| Compound | Symmetry | Case | Theory | Remark | Result |
|---|---|---|---|---|---|
| SrTl(110)/CaO(100) interface | - | - | r2SCAN+rVV10 with HSE06 band edges | this method failed a lab check: a barrier's change between two metals on one substrate | electron Schottky barrier 1.72 eV; hole Schottky barrier 3.59 eV |
| film of ZrSi2 on CdSe(0001) | - | - | DFT-r2SCAN | - | interfacial energy γ -0.727 J m-2 |
| CaCo2O4 | Pnma | - | DFT-r2SCAN | - | ΔHf -1.91 eV/atom |
| P-3m1 MgCl2(0001) on Fm-3m Li2Te(111) | - | - | r2SCAN+rVV10 with HSE06 band edges | - | band offset VBM(MgCl2) − VBM(Li2Te) -4.46 eV; band offset CBM(MgCl2) − CBM(Li2Te) -0.379 eV |
| hexagonal MoTe2(0001)/Al2TiO5(010) | - | - | r2SCAN+rVV10 | - | separation work 0.366 J m-2; minimum distance across the interface d_min 3.09 Å; interface dipole potential step ΔV -0.234 eV |
| GaSb/In0.5625Al0.4375As on In0.5625Al0.4375As(001) | - | - | HSE06 + spin-orbit coupling | - | band offset CBM(In0.5625Al0.4375As) − CBM(GaSb) -0.462 eV; band offset VBM(GaSb) − VBM(In0.5625Al0.4375As) 1.09 eV; theoretical band gap of GaSb 0.661 eV; theoretical band gap of In0.5625Al0.4375As 1.29 eV |
| RbBaZn[B(OH)4]F4 | I-4 | - | DFT-r2SCAN | - | volume 13.2 A^3/atom |
| NbC(100)/Er(0001) | - | - | r2SCAN+rVV10 | - | separation work 3.04 J m-2; minimum distance across the interface d_min 2.39 Å; work function difference (NbC minus Er) 0.274 eV |
| MgF2(110)/PbS(110) heterojunction, fit 3 | - | - | r2SCAN+rVV10 with HSE06 band edges | - | band offset VBM(MgF2) − VBM(PbS) -6.42 eV; band offset CBM(MgF2) − CBM(PbS) 2.77 eV |
| SrHfO3(010)/orthorhombic SrZrO3(010) | - | - | r2SCAN+rVV10 | - | separation work 2.99 J m-2; minimum distance across the interface d_min 2.07 Å; interface dipole potential step ΔV 1.61 eV |
| Ni3Be2ZnGe | Cmcm | partner: GaN(10-10) | r2SCAN with HSE06's edges | - | electron Schottky barrier at the interface with GaN(10−10) from r2SCAN using HSE06 band edges 1.24 eV; hole Schottky barrier at the interface with GaN(10−10) from r2SCAN using HSE06 band edges 1.95 eV |
| Au(111)/GeSe(100) interface | - | - | r2SCAN+rVV10 with HSE06 band edges | this method failed a lab check: a barrier's change between two metals on one substrate | electron Schottky barrier 0.814 eV; hole Schottky barrier 0.517 eV |
| Na2Se(111)/KAgO(101) | - | - | r2SCAN+rVV10 | - | separation work 0.450 J m-2; minimum distance across the interface d_min 2.29 Å; interface dipole potential step ΔV 1.16 eV |
| Ti3AlC2(0001)/AlN(10-10), fit 4 | - | - | r2SCAN+rVV10 | - | minimum distance across the interface d_min 2.10 Å; interface dipole potential step ΔV 1.31 eV |
| AlP0.1875As0.8125/GaP heterojunction, (110) orientation, at the in-plane lattice constant of GaP | - | - | HSE06 + spin-orbit coupling | - | band offset CBM(GaP) − CBM(AlAs0.8125P0.1875) 0.681 eV; band offset VBM(AlAs0.8125P0.1875) − VBM(GaP) 0.0868 eV; theoretical band gap of AlP0.1875As0.8125 1.45 eV; theoretical band gap of GaP 2.22 eV |
| Fm-3m KCl(110) on R-3m SrCN2(01-12) | - | - | r2SCAN+rVV10 with HSE06 band edges | - | band offset VBM(KCl) − VBM(SrCN2) -2.49 eV; band offset CBM(KCl) − CBM(SrCN2) -0.301 eV |
| Hf(0001) on LiYF4(101) (scheelite structure) | - | - | r2SCAN+rVV10 with HSE06 band edges | - | electron Schottky barrier 3.16 eV |
| NiSb(10-11)/LaSeF(10-10) interface | - | - | r2SCAN+rVV10 with HSE06 band edges | this method failed a lab check: a barrier's change between two metals on one substrate | electron Schottky barrier 0.528 eV; hole Schottky barrier 1.92 eV |
| SnO(001)/Bi2SiO5(100) heterojunction | - | - | r2SCAN+rVV10 with HSE06 band edges | - | band offset VBM(SnO) − VBM(Bi2SiO5) 2.91 eV; band offset CBM(SnO) − CBM(Bi2SiO5) -0.587 eV |
| TmAu(111)/Cu(111) | - | - | r2SCAN+rVV10 | - | separation work 2.64 J m-2; minimum distance across the interface d_min 2.58 Å; work function difference (TmAu minus Cu) -1.27 eV |
| monolayer In2Se3-up stacked on monolayer HfSeS | - | - | r2SCAN+rVV10 with HSE06 band edges | this method failed a lab check: barrier for holes | band offset VBM(HfSeS) − VBM(In2Se3-up) 0.750 eV |
| Sc2Te3(001)/MgSiAs2(101) | - | - | r2SCAN+rVV10 | - | separation work 0.591 J m-2; minimum distance across the interface d_min 2.64 Å; interface dipole potential step ΔV 0.187 eV |
| LiF(100)/KDyS2(10-14) heterojunction | - | - | r2SCAN+rVV10 with HSE06 band edges | 4f levels left out | band offset VBM(LiF) − VBM(KDyS2) -4.73 eV; band offset CBM(LiF) − CBM(KDyS2) 3.96 eV |
| Ge0.1875Si0.8125/Ge heterojunction, (001) orientation, at the in-plane lattice constant of Si | - | - | HSE06 + spin-orbit coupling | - | band offset CBM(Ge) − CBM(Si0.8125Ge0.1875) 0.337 eV; band offset VBM(Si0.8125Ge0.1875) − VBM(Ge) -0.863 eV; theoretical band gap of Ge0.1875Si0.8125 0.980 eV; theoretical band gap of Ge 0.455 eV |